Interstitial H in CoSi2 (space group Fm-3m) (another low site, H next to 2 Si and 2 Co, 1.33 Å from the nearest ideal Si site) was studied in RPBE on rescaled r²SCAN geometries (remark: not checked against measurements), where its ΔE without ZPE vs. the lowest-energy r2SCAN site (H next to 1 Co) equals 0.18 eV.
Interstitial Ar in WC (space group P-6m2) (another low site, Ar takes a site of C and pushes that atom out, Ar next to 6 W and 8 C, host C displaced off the lattice sites, 0.17 Å from the nearest ideal C site) was studied in PBEsol on rescaled r²SCAN geometries (remark: not checked against measurements; the small cell strains the interstitial, raising its energy), where its ZPE-uncorrected site energy measured from the r2SCAN-preferred argon site (coordination of 6 W and 9 C, host carbon displaced off the lattice sites) equals 0.32 eV.
Within r²SCAN, interstitial P in IrSi (space group Pnma) (another low site, P takes a site of Si and pushes that atom out, P next to 6 Ir and 2 Si, host Si displaced off the lattice sites, 0.14 Å from the nearest ideal Si site) (remark: not checked against measurements; the lowest interstitial has a host atom off its site, which may take a high barrier to reach) is found to have a ZPE-uncorrected site energy measured from the r2SCAN-preferred phosphorus site (coordination of 6 Ir and 2 Si, host silicon displaced off the lattice sites) of 0.04 eV.
A phosphorus interstitial in nickel monosilicide (NiSi) (space group Pnma) (another low-energy site, P kicks out an Si and takes its site, P next to 5 Ni and 2 Si, one Si moved onto an Ni site, host Ni displaced off lattice sites, 0.29 Å from the nearest ideal Si site) was studied in RPBE on rescaled r²SCAN geometries (remark: not checked against measurements; the lowest interstitial has a host atom off its site, which may take a high barrier to reach), where its E − E$_{min}$, E$_{min}$ being r2SCAN's most stable P site (5 Ni and 2 Si neighbours, one Si on an Ni site, host Ni off its ideal sites), without zero-point correction equals 0.12 eV.
Within RPBE on rescaled r²SCAN geometries, an oxygen interstitial in dimolybdenum carbide (Mo$_2$C) (space group Pbcn) (a further low-energy site, O surrounded by 6 Mo and 2 C, offset 2.04 Å from the closest undisplaced Mo position) (remark: not checked against measurements; the lowest interstitial has a host atom off its site, which may take a high barrier to reach) is found to have a relative energy above the r2SCAN lowest-energy site, where O has 4 Mo nearest neighbors and host C atoms are relaxed off their lattice sites, no ZPE of 0.19 eV.
A chlorine interstitial in niobium monocarbide (NbC) (space group Fm$\bar{3}$m) (alternative low-energy site, Cl kicks out a host C atom and occupies its site, coordinated by 6 Nb and 7 C, 0.12 Å from the nearest ideal C position, with host C displaced off-lattice) was studied in r²SCAN+rVV10 on rescaled r²SCAN geometries (remark: not checked against measurements; the small cell strains the interstitial, raising its energy), where its ZPE-uncorrected site energy measured from the r2SCAN-preferred chlorine site (coordination of 6 Nb and 6 C, host carbon displaced off the lattice sites) equals 0.12 eV.
Interstitial P in TiAlN2 (space group I41/amd) (another low site, P takes a site of N and pushes that atom out, P next to 3 Al and 3 Ti and 2 N, host N displaced off the lattice sites, 0.08 Å from the nearest ideal N site) was studied in r²SCAN (remark: not checked against measurements; the small cell strains the interstitial, raising its energy), where its energy relative to r2SCAN's most stable site (P next to 3 Al, 3 Ti and 2 N, host N displaced off the lattice sites), without zero-point energy equals 0.11 eV.
A fluorine interstitial in zirconium carbide (ZrC) (space group Fm$\bar{3}$m) (alternative low-energy site, F kicks out a host C atom and occupies its site, coordinated by 6 Zr and 1 C, 0.21 Å from the nearest ideal C position, with host C displaced off-lattice) was studied in RPBE on rescaled r²SCAN geometries (remark: not checked against measurements), where its ZPE-uncorrected site energy measured from the r2SCAN-preferred fluorine site (coordination of 6 Zr and 1 C, host carbon displaced off the lattice sites) equals 0.24 eV.